DFT results

[r²SCAN] low-density amorphous InGaZnO4 (4.75 g/cm³), O atom (bonded to 1 Ga and 2 Zn; 3.92 Å from the defect) at interstitial H (charge -1; as H on metal; nearest metals Zn at 1.7 Å, In at 1.8 Å, Zn at 2.9 Å, In at 3.2 Å and Ga at 3.3 Å) (remark: not checked against measurements; a learned potential made the glass; usually not the lowest form at this charge; without the cell's charged background, about 0.2 eV higher per unit of positive charge; with the core hole its sign may differ): initial-state O 1s binding-energy shift (relative to its element's mean in the defect-free film) = -0.19 eV, initial-state O 1s binding-energy shift (relative to the same atom without the defect) = 0.04 eV